Simulation summary

LAK on r²SCAN geometries predicts that 4H-SiC (P63mc) with Bi on 1.56% of the Si sites (7.6×10²⁰ cm⁻³) (periodic array of neutral dopants, site beside 4 C (quasi-cubic), at the undoped r2SCAN lattice, site symmetry 3m, no spin-orbit coupling) (remark: not checked against measurements; another form is close in energy, and other methods may prefer it) has a fraction of the conduction band edge state on bismuth of 2.5 % and a CB edge exchange splitting (minority spin minus majority spin) of 0.006 eV.
HSE06 on r²SCAN geometries gives heavily Bi-doped 4H-SiC (P6_3mc) with 2.08% substitution on the Si sublattice (1.0×10²¹ cm⁻³) (neutral dopant in a periodic supercell, quasi-cubic site with 4 C neighbors, undoped r2SCAN lattice parameters, 3m site symmetry, without SOC) (remark: not checked against measurements; another form is close in energy, and other methods may prefer it) a fraction of the conduction band edge state on bismuth of 5.9 % and a CB edge exchange splitting (minority spin minus majority spin) of 0.036 eV.